{"compound": "Bi5AsSe3Te3", "space_group": "P3m1", "system": "+3% (0001) biaxial strain, out-of-plane dimension fixed", "method": "SevenNet-0+D3(BJ) (machine-learned potential)", "E(ε) − E(0) [meV per atom]": 16.02, "avg. in-plane stress (+ = tension) [GPa]": 2.629}
{"compound": "ordered GaP0.75Sb0.25", "space_group": "Amm2", "system": "under uniaxial strain of +1% in the [100] direction", "method": "PBE", "E(ε) − E(0) [meV per atom]": 0.718, "uniaxial stress σ (positive in tension) [GPa]": 1.065}